Calculations on sample 16 of silicon contacted by amorphous Ti0.50Si0.50 with the Si atom at site 1 of plane 1 (adjacent to 2 Ti and 4 Si) replaced by B with HSE06 + SOC yield an energy change on segregation from the bulk of -0.62 eV and a ΔΦBn of -0.033 eV. Calculations on silicon contacted by amorphous Ti0.33Si0.67 (sample 3) with P in place of Si at site 1 of plane 1 (4 neighboring Si atoms) with HSE06 (VASP, unrelaxed, k points: 2) yield an energy change on segregation from the bulk of -0.65 eV and a ΔΦBn of -0.492 eV. With r2SCAN (VASP, relaxed, k points: 4), we obtain for a-Ti0.50(Si,Ge)0.50/Si0.5Ge0.5 (contact sample 2, dopant: P on Ge, plane 2, site 1, NN: 2 Ge, 2 Si) an energy change on segregation from the bulk of -0.52 eV, a ΔΦBn of -0.124 eV and a V_doped − V_undoped of -2.29 Å^3. With r2SCAN (VASP, unrelaxed, k points: 4), we obtain for the gallium dopant replacing silicon at film site 7, next to 7 Ti and 3 Si atoms, in sample 6 of an amorphous Ti0.50Si0.50 contact to silicon an energy change on segregation from the bulk of -0.64 eV and a ΔΦBn of 0.02 eV. Calculations on silicon contacted by amorphous Ti0.50Si0.50 (sample 1) with As in place of Si at site 1 of plane 2 (4 neighboring Si atoms) with r2SCAN (VASP, relaxed, cutoff ev: 450, datasets: semicore) yield an energy change on segregation from the bulk of -0.65 eV, a ΔΦBn of -0.095 eV and a V_doped − V_undoped of 3.72 Å^3. Calculations on As-doped a-Ti0.50(Si,Ge)0.50/Si0.5Ge0.5 contact sample 12 (dopant on Si site 2, plane 3, coordination: 2 Ge + 2 Si) with HSE06 + SOC yield an energy change on segregation from the bulk of -0.79 eV and a ΔΦBn of -0.920 eV. With r2SCAN (our DFT code, unrelaxed), we obtain for the B dopant in a void of the amorphous Ti0.50(Si,Ge)0.50 contact layer on Si0.5Ge0.5 (sample 12, site 2, no neighboring atoms) an energy change on segregation from the bulk of 1.93 eV and a ΔΦBn of -0.201 eV.